Calculated properties

With DFT-r2SCAN, we obtain for Ca3Mg7Rh4 [C2/m] a width of hyperbolic range of 0.00 eV and a mean interband ε2 from 800 to 2500 nm of 44.